Calculated properties

formula	symmetry	system	method	remark	result
hexagonal La2CuZnSi2 (11-20)	P-6m2, hexagonal	thickness t = 4.2 Å	r2SCAN	-	N(E) within ~0.2 eV of EF 0.798 states/eV per atom
hexagonal Nb2RuAl3 (10-10)	P6_3/mmc, hexagonal	thickness t = 8.9 Å	optB88-vdW	-	N(E) within ~0.2 eV of EF 0.620 states/eV per atom
monoclinic SrCaAg (110)	C2/m, monoclinic	thickness t = 12.1 Å	HISS	-	N(E) within ~0.2 eV of EF 0.657 states/eV per atom
hexagonal Au2Ag7 (10-10)	P-62m, hexagonal	thickness t = 20.6 Å	r2SCAN	-	N(E) within ~0.2 eV of EF 0.246 states/eV per atom
monoclinic Hf2TiSe4Te2	C2/m, monoclinic	sheet, 2-layer	rev-vdW-DF2	-	N(E) within ~0.2 eV of EF 0.261 states/eV per atom
Au2Ag3	-	(100) film, about 10 Å thick, with Cd for the outermost Ag	r2SCAN	doubtful	N(E) within ~0.2 eV of EF 0.296 states/eV per atom
hexagonal MgScPt	P-62m, hexagonal	-	HSE06	-	N(E) within ~0.2 eV of EF 0.550 states/eV per atom
Mg2PtPd3	Cmmm	(010) surface, 6.1 Å film	HSEsol	-	N(E) within ~0.2 eV of EF 0.438 states/eV per atom
trigonal Ti3TaIn2C2	P3m1, trigonal	-	r2SCAN	-	N(E) within ~0.2 eV of EF 0.363 states/eV per atom
Ti4RhCo	P4/mmm	-	r²SCAN+rVV10	-	N(E) within ~0.2 eV of EF 0.628 states/eV per atom; electron spin polarization in an energy window around EF 9.55 %; largest atomic spin magnetic moment 1.222 μ_B
trigonal Mg2In7	P-31m, trigonal	-	HSE06	doubtful	N(E) within ~0.2 eV of EF 0.298 states/eV per atom
triclinic Pd13Sn2 (100)	P-1, triclinic	thickness t = 9.0 Å	HSE06	-	N(E) within ~0.2 eV of EF 0.508 states/eV per atom